{"formula": "CuIn4", "sg": "#12", "xc": "PET-MAD-S 1.6 (machine-learned potential)", "remark": "doubtful: it relaxed to a cell whose proportions differ from the given one's by over 8%", "lowest optical phonon at the zone centre (negative if imaginary) [cm⁻¹]": 21.02}
{"formula": "CaClNSr", "sg": "#160", "xc": "PET-OMAD-S (machine-learned potential)", "lowest optical phonon at the zone centre (negative if imaginary) [cm⁻¹]": 116.5}
{"formula": "PbCdSeTe", "sg": "Pmm2", "xc": "DFT-PBE", "lowest optical phonon at the zone centre (negative if imaginary) [cm⁻¹]": 30.26, "mean electronic relative permittivity": 8.334, "long-wavelength refractive index (mean over directions)": 2.887}
{"formula": "PtO8ICl", "sg": "R3", "xc": "rVV10", "lowest optical phonon at the zone centre (negative if imaginary) [cm⁻¹]": -57.80}
{"formula": "HfS4Ti", "sg": "#11", "xc": "MACE-MPA-0 (machine-learned potential)", "lowest optical phonon at the zone centre (negative if imaginary) [cm⁻¹]": 65.20}
{"formula": "AuNiSi4", "sg": "#123", "xc": "DFT-PBE", "lowest optical phonon at the zone centre (negative if imaginary) [cm⁻¹]": 44.46}
{"formula": "BaIPPb", "sg": "#25", "xc": "DFT-PBEsol", "lowest optical phonon at the zone centre (negative if imaginary) [cm⁻¹]": -35.11}
{"formula": "cubic Rb2SiF6", "sg": "Fm-3m", "case": "+0.5% uniaxial strain along [001]", "xc": "DFT-PBE", "lowest optical phonon at the zone centre (negative if imaginary) [cm⁻¹]": 50.69, "mean electronic relative permittivity": 1.876, "long-wavelength refractive index (mean over directions)": 1.370, "birefringence (extraordinary less ordinary index)": 0.000, "measured": "unstrained Rb2SiF6 (Fm-3m): refractive index = 1.3534 (at 589 nm)"}
{"formula": "Hg2S3SeZn2", "sg": "#156", "xc": "DFT-PBEsol", "lowest optical phonon at the zone centre (negative if imaginary) [cm⁻¹]": 19.54}
{"formula": "SSeZn2", "sg": "#115", "xc": "DFT-PBE", "lowest optical phonon at the zone centre (negative if imaginary) [cm⁻¹]": 78.25, "mean electronic relative permittivity": 6.622}
{"formula": "ZnSiO3 (zinc metasilicate)", "sg": "#12", "case": "+3% strain along the [010] axis, no transverse cell relaxation", "xc": "PET-MAD-S 1.6+D3(BJ) (machine-learned potential)", "lowest optical phonon at the zone centre (negative if imaginary) [cm⁻¹]": 94.08}
{"formula": "GaN2Sc", "sg": "#156", "case": "in the InGaN2 lattice", "xc": "DFT-PBEsol", "lowest optical phonon at the zone centre (negative if imaginary) [cm⁻¹]": 138.8}
{"formula": "SnO2 (tin dioxide)", "sg": "#186", "xc": "PBE+D3(BJ)", "lowest optical phonon at the zone centre (negative if imaginary) [cm⁻¹]": 44.93, "mean electronic relative permittivity": 4.222, "long-wavelength refractive index (mean over directions)": 2.055, "measured": "SnO2 (rutile, P42/mnm): electronic permittivity = 3.9; SnO2 (tetragonal, P42/mnm): refractive index = 1.996 (at 589 nm)"}
{"formula": "SSeW", "case": "atomically thin sheet, +1% in-plane biaxial strain", "xc": "DFT-PBEsol", "lowest optical phonon at the zone centre (negative if imaginary) [cm⁻¹]": 200.6}
{"formula": "brucite-type CdH2O2", "xc": "DFT (LDA)", "lowest optical phonon at the zone centre (negative if imaginary) [cm⁻¹]": 264.5}
{"formula": "As2Ni2Rb", "sg": "#139", "xc": "SevenNet-0 (machine-learned potential)", "remark": "doubtful: it relaxed to a cell whose proportions differ from the given one's by over 8%", "lowest optical phonon at the zone centre (negative if imaginary) [cm⁻¹]": 67.42}
{"formula": "HfPd2", "sg": "I4/mmm", "case": "+2.4% biaxial strain in the (001) plane", "xc": "DFT-r2SCAN", "lowest optical phonon at the zone centre (negative if imaginary) [cm⁻¹]": 121.9}
{"formula": "K2IrF6 (potassium hexafluoroiridate(IV))", "sg": "#164", "xc": "DFT-r2SCAN", "lowest optical phonon at the zone centre (negative if imaginary) [cm⁻¹]": 52.57}
{"formula": "ScCu2InO4", "sg": "P-3m1", "xc": "DFT-PBE", "lowest optical phonon at the zone centre (negative if imaginary) [cm⁻¹]": 40.06}
{"formula": "DyMgO6SbSr", "sg": "#216", "xc": "SevenNet-0 (machine-learned potential)", "lowest optical phonon at the zone centre (negative if imaginary) [cm⁻¹]": -231.5}
{"formula": "LiAlCl4 (lithium tetrachloroaluminate)", "case": "atomically thin sheet, in the LiGaCl4 lattice", "xc": "SevenNet-l3i5 (machine-learned potential)", "lowest optical phonon at the zone centre (negative if imaginary) [cm⁻¹]": 104.1}
{"formula": "wurtzite GaSb", "sg": "P63mc", "case": "at 0.5 GPa", "xc": "DFT-PBE", "lowest optical phonon at the zone centre (negative if imaginary) [cm⁻¹]": 38.03}
{"formula": "AlGaIn2O6", "sg": "#146", "xc": "DFT-PBEsol", "lowest optical phonon at the zone centre (negative if imaginary) [cm⁻¹]": 138.1, "mean electronic relative permittivity": 4.432, "long-wavelength refractive index (mean over directions)": 2.105, "birefringence (extraordinary less ordinary index)": -0.007}
{"formula": "SrRu2ZrO6", "sg": "Fm-3m", "xc": "SevenNet-0 (machine-learned potential)", "lowest optical phonon at the zone centre (negative if imaginary) [cm⁻¹]": -360.8}
{"formula": "MoN (molybdenum mononitride)", "sg": "#194", "case": "-2.4% (0001) biaxial strain", "xc": "DFT-PBEsol", "lowest optical phonon at the zone centre (negative if imaginary) [cm⁻¹]": 121.6}
{"formula": "CaPd6Si4Zr", "sg": "#191", "xc": "MACE-MPA-0 (machine-learned potential)", "lowest optical phonon at the zone centre (negative if imaginary) [cm⁻¹]": -74.47}
{"formula": "MgGeN2 (magnesium germanium nitride)", "sg": "#156", "case": "-1.5% strain applied along the [0001] axis", "xc": "DFT-PBEsol", "lowest optical phonon at the zone centre (negative if imaginary) [cm⁻¹]": 155.1}
{"formula": "cubic potassium hexafluorosilicate", "sg": "#225", "case": "-1.5% strain applied along the [111] axis", "xc": "DFT-PBEsol", "lowest optical phonon at the zone centre (negative if imaginary) [cm⁻¹]": 36.71, "mean electronic relative permittivity": 1.923, "long-wavelength refractive index (mean over directions)": 1.387, "birefringence (extraordinary less ordinary index)": 0.001, "measured": "unstrained K2SiF6 (I1_1 type, Fm-3m): refractive index = 1.3391 (at 589 nm)"}
{"formula": "GeIr8Si7", "sg": "#146", "xc": "MACE-MPA-0 (machine-learned potential)", "lowest optical phonon at the zone centre (negative if imaginary) [cm⁻¹]": 89.50}
{"formula": "Al3NiPt", "sg": "#156", "xc": "SevenNet-l3i5 (machine-learned potential)", "lowest optical phonon at the zone centre (negative if imaginary) [cm⁻¹]": 133.2}
{"formula": "B4 zinc oxide", "case": "-0.8% (0001) biaxial strain", "xc": "DFT-PBE", "lowest optical phonon at the zone centre (negative if imaginary) [cm⁻¹]": 90.65}
{"formula": "Lu2ZrN2S2", "sg": "P-6m2", "xc": "SevenNet-l3i5 (machine-learned potential)", "lowest optical phonon at the zone centre (negative if imaginary) [cm⁻¹]": -43.17}